Simulation summary

Task: estimate the r2SCAN result for ZrGeO4 in I-4m2 ((110) in-plane biaxial strain of -1.5%).
Answer: strain component in the direction normal to (110) 1.783 %

Q: What does PBE give for MgIn in P4/mmm (+1% biaxial strain in the (110) plane)?
A: The strain component in the direction normal to (110) is -0.636 %.

Task: estimate the PBE result for Mn2AuIn in P4/mmm (+1% biaxial strain in the (110) plane).
Answer: strain component in the direction normal to (110) -0.569 %

Q: What does r2SCAN give for chalcopyrite AgInS2 ((110) in-plane biaxial strain of -2%)?
A: The strain component in the direction normal to (110) is 2.198 %.